DFT results

Task: estimate the r²SCAN result for Bi₂Pb₂Pd₅CoSe₄ (C2).
Answer: lowest optical phonon frequency ω_opt(Γ) 36 cm^-1 and highest Γ-point phonon frequency without LO–TO splitting 296 cm^-1

Task: estimate the r²SCAN result for Mn3Ga2Si4 (Cmcm).
Answer: lowest optical phonon frequency ω_opt(Γ) 119 cm^-1 and highest Γ-point phonon frequency without LO–TO splitting 451 cm^-1

Q: What does r²SCAN give for Ti2Mn3Si (R-3m)?
A: The lowest optical phonon frequency ω_opt(Γ) is 185 cm^-1 and the highest Γ-point phonon frequency without LO–TO splitting is 484 cm^-1.

Q: What does r2SCAN+rVV10 give for MgCN₂ (I4̄2d)?
A: The lowest optical phonon frequency ω_opt(Γ) is 79 cm^-1 and the max. Gamma-point phonon frequency (incl. LO/TO splitting) is 2255 cm^-1.